cubic Cu (Fm-3m), substrate-free layer, 1.86 nm thick, parallel to the (111) plane, 9 atomic layers thick, top surface covered by an ordered oxygen overlayer at 9 atoms nm⁻², T = 300 K, current ∥ [10-1] | r²SCAN (remark: not checked against measurements; magnetic here, unlike the bulk, perhaps spuriously; functionals differ widely on its moments) | width-normalized ballistic conductance 19.6 G₀/nm | specific ballistic conductance Gb/A 0.818 ×10¹⁵ S/m² | ballistic G/A as a fraction of the bulk value 0.697 | conductivity relative to bulk at the same constant relaxation time 0.517 | ratio of majority-spin to total ballistic conductance 51 % | ballistic conductance relative to the clean film along the same crystal direction 0.690
initially bare HfO2(-111) (monoclinic phase), 6.9 O/nm² exchanged, 2 Br in for every O out, removal of one surface atom as HfBr4(g), A = 1.31 nm² per surface cell | r²SCAN+rVV10 (remark: not checked against measurements; a rebuilt layer, which a real surface needn't reach; an upper bound) | ΔE_removal at the most favorable site found, with any ligands drawn from the surface 0.47 eV
product complex of the gas-phase ligand exchange RhCl(CO)2 + Al(N(CH3)2)3 → Rh(N(CH3)2)(CO)2 + Al(N(CH3)2)2Cl, singlet state | ωB97M-V//ωB97X-D3(BJ) (remark: not checked against measurements) | ΔH_298 with respect to the isolated reactants -292.2 kJ mol⁻¹
the gas-phase ion-pair formation e⁻ + SnMe2 → SnMe⁺ + CH3⁻ + e⁻ | ωB97M-V//ωB97X-D3(BJ) (remark: not checked against measurements) | thermochemical onset at 0 K 9.04 eV
MnP-type NiSi, vacancy-mediated Ga diffusion on the Ni sublattice, path: the lowest for long-range travel along one line | GGA-PBEsol (remark: a rival form or path lies close; not checked against measurements) | lowest eigenvalue of the saddle-point elastic dipole tensor relative to the orientation-averaged ground state (positive for lattice expansion) 2.1 eV | ΔP2 (ΔP1 ≤ ΔP2 ≤ ΔP3), principal values of the saddle-point elastic dipole minus the orientation-averaged ground-state dipole, positive = expansive 8.3 eV | max. principal value of the migration dipole tensor, transition state minus orientational average of the ground state (> 0 for expansion) 13.4 eV
amorphous Ga-Zn-O with Ga:Zn = 2:1, Ga atom (neighbours O at 1.87, 1.90, 1.94 and 2.08 Å; H at 1.69 Å; nearest metal Ga at 2.85 Å; 1.69 Å from the defect) at interstitial H (charge -1; as H on metal; nearest metals Ga at 1.7 Å, Ga at 1.8 Å, Ga at 3.2 Å, Ga at 3.3 Å and Ga at 3.6 Å) | LAK on r²SCAN geometries (remark: such values missed their lab check; a learned potential made the glass; usually not the lowest form at this charge; includes a lasting rearrangement of the glass) | C_Q(⁷¹Ga) -11.8 MHz | electric-field-gradient (EFG) asymmetry η 0.66
rutile TiO2, (111) film at +0.5% biaxial strain, space group C2/m, the ideal rutile cell's axes a ≤ b | LDA (remark: not checked against measurements; undoped rutile TiO2 comes out much too soft) | ionic contribution to the polarization based on formal charges 0.0 μC/cm2
gas-phase dissociative ionization e⁻ + GeH2Ph → GeH2 + Ph⁺ + 2 e⁻ | B2GP-PLYP-D3(BJ)//ωB97X-D3(BJ) (remark: not checked against measurements) | thermochemical onset at 0 K 10.91 eV
gaseous PO2I⁺, doublet, cation of: iododioxophosphorus | ωB97X-D3(BJ) | central atom–ligand distance d(P–O) 1.439 Å | phosphorus–iodine distance 2.434 Å | smallest ∠(I–P–O) 106 degrees | largest ∠I–P–O 107 degrees | O–P–O angle 147 degrees
gas-phase dissociative electron attachment e⁻ + tBuSH → tBu⁻ + SH, parent molecule: tert-butanethiol | ωB97M-V//ωB97X-D3(BJ) (remark: not checked against measurements) | thermochemical onset at 0 K 3.18 eV
clean AlN(0001)-2×2 with Al adatoms, neutral Ga atom on Al's site, 1.00 nm² cell | r²SCAN+rVV10 | Hirshfeld charge of the Ga atom (in an adatom's place) -0.08 e | Hirshfeld charge of the Ga atom (in the top atomic layer (a site that bears an adatom)) 0.22 e | Hirshfeld charge of the Ga atom (in the top atomic layer (a threefold site)) 0.46 e | Hirshfeld charge of the Ga atom (in the third atomic layer) 0.44 e | Hirshfeld charge of the Ga atom (in the fifth atomic layer) 0.45 e
B1 TiC, W substituting for Ti | r²SCAN (remark: not checked against measurements) | defect relaxation volume -0.3 Å³ | biaxial strain coefficient of the formation energy, (001) plane, tensile strain positive 7 meV/% | strain coefficient of the formation energy for uniaxial stress along [100], tension positive 3 meV/%
gaseous PhCN, name: benzonitrile | r²SCAN-D4//ωB97X-D3(BJ) (remark: this method's mean absolute error is over its lab check's limit) | first vertical ionization energy 9.57 eV | AEA 0.30 eV
iridium cluster (n = 6) on a monolayer MoS2 support, lowest-energy structure found, unreacted with the surface | rev-vdW-DF2 (remark: the same calculation in r2SCAN+rVV10 missed its lab check; the program warned about an electronic state) | reaction energy for cluster(N) → cluster(N−1) + isolated adatom, all adsorbed 2.24 eV
amorphous InGaZnO4 quenched at 3 K/ps, O atom (bonded to 1 In and 2 Ga; to 2 In and 1 Ga without the defect; 2.90 Å from the defect) at an O vacancy holding one H (charge +1; as H on metal; the missing O was bonded to 1 Ga and 2 Zn; nearest metals Ga at 1.5 Å, Zn at 2.0 Å, Zn at 2.6 Å, Ga at 2.9 Å and Ga at 2.9 Å) | LAK on r²SCAN geometries (remark: such values missed their lab check; a learned potential made the glass; includes a lasting rearrangement of the glass; the sign means little, as η is near 1) | C_Q(¹⁷O) -3.82 MHz
CCHCHCH(C)O/Ru(10-11) adsorption system | rev-vdW-DF2 | d(C_ads–Ru_surf), shortest 2.08 Å | d(O_ads–Ru_surf), shortest 2.12 Å | d_max(C-C) within the adsorbate 1.54 Å | d_max(C-H) within the adsorbate 1.10 Å | d_C–O of the adsorbed species 1.50 Å
orthorhombic NiHfSi (Pnma), structure optimized with r2SCAN, axes chosen so that c > a > b | GGA-PBEsol | product of bulk resistivity and electron mean free path for current along a, with constant mean free path 112 ×10⁻¹⁶ Ω m² | resistivity–mean free path product for transport along b, constant-λ approximation 90.4 ×10⁻¹⁶ Ω m² | resistivity–mean free path product for transport along c, constant-λ approximation 97.8 ×10⁻¹⁶ Ω m² | resistivity scaling figure of merit ρλ (constant-λ approximation, from orientation-averaged σ) 99.2 ×10⁻¹⁶ Ω m²
sphalerite-structure AlN:(Li,V) with 16.7 at.% Li and 16.7 at.% V relative to all cations, cell and ions relaxed to zero stress, single Al32Li8V8N48 SQS cell | r²SCAN+rVV10 (remark: an electronic state is unsure) | ECN of N 3.7 | average first-shell bond length of N 1.880 Å
amorphous SiO2 with 4.1 OH per nm², reaction Mo(CO)6 → Mo(CO)5* + CO at a full inhibitor layer of acetic acid (bound by AcOH + OH* → C2H3O2* + H2O; 3.4 per nm²), less one molecule per cell,, 1.45 nm² cell, gas at 10 Pa | transition-state theory on HSE06-D3(BJ)//r²SCAN+rVV10 (remark: not checked against measurements; one patch of a glass that a learned potential made; the slab has a lower form; with estimated vibrations) | Arrhenius parameter Ea for the rate constant from the adsorbed state at 250 °C 1.34 eV | decadic logarithm of the rate coefficient in s⁻¹ for reaction out of the adsorbed state at 250 °C 0.2 | log10(k_rev/s⁻¹) at 250 °C 9.9 | EA (Arrhenius) for volatile product desorption at 250 °C 0.08 eV | log10 of the desorption rate constant of the gaseous product in s⁻¹ at 250 °C 12.7 | log10 of the reactive uptake coefficient at 250 °C -11.1
zincite (ZnO), Y substituting for Zn, 1×10²⁰ cm⁻³ of defects in the +1 charge state, neglecting phonon-carrier scattering | r²SCAN + T-matrix and Boltzmann transport (remark: this method missed its lab check on dopants that give free carriers; the defect's scattering is probably a little low; the longest shear waves are probably too slow) | mean phonon-defect scattering rate at 0.5 THz (force-constant perturbation only) 0.66 ns⁻¹ | mean phonon-defect scattering rate at 1 THz (force-constant perturbation only) 9.9 ns⁻¹
clean Si(001)-2x1, one subsurface Sb just under the site, reaction SiH4(g) → SiH3* + H* (dissociative adsorption) at the two atoms of one dimer (bare Si and bare Si), lateral cell area of 2.36 nm² | transition-state theory on rev-vdW-DF2//r²SCAN+rVV10 (remark: r2SCAN+rVV10 missed its lab check on barriers; a barrierless path may exist; its electronic state is in doubt) | log10 of the surface reaction rate constant in s⁻¹, starting from the adsorbed state, at 800 °C 10.2
isolated Co⁰–Tc⁰ atom pair, lowest state found, referenced to the free atoms | scalar-relativistic MP2 (remark: not checked against measurements; less sure, as one determinant describes the pair poorly) | interaction energy ΔE_int at 0.9 Å 172.1 eV | interaction energy ΔE_int at 2 Å -1.049 eV
(0001)-oriented β-Si3N4 with surface concentrations of 6.0 × 10¹⁴ NH2/cm² and 6.0 × 10¹⁴ NH/cm², surface N atom (bonded to 3 H and Si; donating an H bond to I, donating an H bond to N; level with the adsorbate-free surface's top heavy atom) beside reacted HI (split into I (with no bond to the surface) and H (on N)), areal coverage of 0.67 per square nanometer | PBEsol ΔSCF on r²SCAN+rVV10 geometries (remark: its lab check passed, but had no case like this; other products may be lower) | BE(N 1s) relative to E_vac of the surface prior to adsorption (single-line experimental calibration) 403.89 eV | EB(N 1s) − EB(substrate N 1s) 3.34 eV
Pca2_1 Hf0.5Zr0.5O2 (011) slab in vacuum (8 cation layers), polar axis c, Hf and Zr in alternate planes, at +3% biaxial strain, with 1 × (OH⁻ added on the positive face and H⁺ added on the negative face) per 40 Å² cell | r²SCAN+rVV10 (remark: not checked against measurements) | mean M–(μ_2-O) bond distance on the face with negative bound charge 2.08 Å | average Bader charge of O bonded to 2 cations at the negative polar face -1.32 e | mean M–(μ_3-O) bond distance on the face with negative bound charge 2.14 Å | average Bader charge of O bonded to 3 cations at the negative polar face -1.32 e | mean bond distance to the cations for 2-coordinate OH on the negatively polarised face 2.23 Å | mean Bader charge on OH bonded to 2 cations at the negative polar face -0.72 e